DFT results

## H-covered Ru(0001) at a coverage of 7.9 H atoms/nm², starting from the clean surface, 0.76 nm² cell
r²SCAN+rVV10 results
remark: from a provisional projection
average H-Ru ICOHP for added H at an fcc hollow site bonded to 3 Ru: -1.60 eV
H–Ru bond order ⟨ICOBI⟩ for added H with 3-fold Ru coordination in an fcc hollow: 0.23